DFT results

(100)-oriented Ca₃Ga₂O₆ surface (space group I4/mmm, #139)
functional: r²SCAN
specific surface energy: 1.0 J/m2

(13-1)-oriented Ba₈Ga₈O₁₉ surface (space group C2/m, #12)
functional: r²SCAN
remark: perhaps lowered by a distortion
specific surface energy: 0.8 J/m2

(010)-oriented Zn₁₆Se₁₅Br surface (space group Cm, #8)
functional: GGA-PBEsol
specific surface energy: 0.3 J/m2

(01-15)-oriented Mn₂Pd₄InSb surface (space group R-3m, #166)
functional: r²SCAN
specific surface energy: 1.1 J/m2